Calculated properties

| compound | space group | system | theory | remark | result |
|---|---|---|---|---|---|
| Ca4ZnAl (110) | P4/mmm | 10.4-Å-thick slab | DFT-LDA | doubtful: it includes the strain energy of another functional's geometry | surface formation energy 0.69 J m-2 |
| RbMnSe2 | I-4m2 | neutral vacant Rb site, 36-atom supercell | optPBE-vdW | - | density of electronic states g(E) within roughly 0.4 eV on either side of the Fermi level 0.509 states/eV per atom; spin polarization ratio near the Fermi energy 87.53 %; total spin moment per cell 35 μB; maximum site-projected spin moment 3.681 μB |